| Formula | Symmetry | Functional | Density of states within about 0.4 eV of the Fermi level [states/eV per atom] |
|---|---|---|---|
| GaAl₆P₃As₄ | #2 | OFR2 | 0.363 |